According to rev-vdW-DF2, the reaction Ir(PF3)* → Ir* + PF3* on Si-terminated IrSi(011) (axes b < a < c) precovered with 10.2 P per nm² (surface cell area 1.57 nm²) has a d(Ir–P) at the transition state for the bond being cleaved of 4.07 Å, a magnitude of the imaginary vibrational wavenumber at the saddle point, slab kept rigid of 24 1/cm, a total net Bader charge of the adsorbed species in the TS geometry of -0.44 e and a ΔZPE‡ (forward) of -0.04 eV.